crystal & symmetry & system & theory & surface energy [J/m²] \\
\hline
MgP$_{4}$ & No. 14 & (110)-oriented surface & r²SCAN & 0.84 \\
Li$_{2}$SrMg$_{10}$ & No. 69 & (010)-oriented surface & r²SCAN & 0.73 \\
LaMn$_{2}$Ge$_{2}$ & No. 139 & (001)-oriented surface & r²SCAN & 1.20 \\
RbSnTe$_{3}$ & No. 2 & (100)-oriented surface & r2SCAN+rVV10 & 0.18 \\